[r²SCAN] NiCoTb3 [No. 12]: B0 = 56 GPa
[r2SCAN+U+rVV10] SnTi2O6(110) slab [No. 60]: specific surface energy = 1.5 J/m2
[r2SCAN+U+rVV10] Mn3Se4O12 [No. 14]: volume per atom = 13 Å³ per atom
[r2SCAN+U] VTiMgO4 [No. 74]: maximum local magnetic moment = 1.54 Bohr magnetons, saturation magnetization = 0.46 T, energy advantage of parallel spin alignment over the best alternative arrangement = 1 meV per magnetic atom
[r2SCAN+U+rVV10] TaO(PO4) [Pnma], no spin: B0 = 154 GPa
[r2SCAN+rVV10] BaTl2Te2 [No. 164]: shear modulus = 8 GPa, Young's modulus (Y) = 22 GPa
[evGW0 from r2SCAN] Mg2TeO5 [C2/c]: minimum direct band gap (evGW0) = 6.00 eV
[r²SCAN] RhSbAs(100) slab [No. 14]: work function φ = 4.9 eV
[r²SCAN] ZnBa2Si2O7 [No. 15]: ρ = 4.72 g/cm³, formation energy ΔEcp relative to the most competing phases = -18 meV atom⁻¹, atomization energy per atom = 5.90 eV atom⁻¹ [observed: ZnBa2Si2O7 (C2/c): density 4.75 g/cm³ (Eu-doped)]
[G₀W₀@HSE06 with spin-orbit coupling] rock-salt YBi [Fm-3m]: signed inversion gap at the G0W0 level (negative when bands are inverted) = -0.04 eV, energy margin of the topological classification (G0W0) = 0.04 eV
[PBEsol+DMFT at 600 K with a fixed double counting, paramagnetic] Mo2Hf2C3 [No. 166], double counting: fixed, bands: pbesol, kelvin: 600: DMFT gap in the paramagnetic phase = 0.0 eV, mass enhancement m*/m from DFT+DMFT = 1.07, Sommerfeld coefficient γ per formula unit from DMFT = 7.4 mJ/(mol K²), long-time local moment from DMFT = 0.09 Bohr magnetons, DMFT local moment μ_loc (instantaneous) = 1.758 Bohr magnetons
[HSE06 fit to orders, Monte Carlo] monoclinic WNiO4, transition: Néel: Néel point from a fit to magnetic orders with the HSE06 hybrid functional = 32 K [observed: Néel temperature 67 K (wolframite)]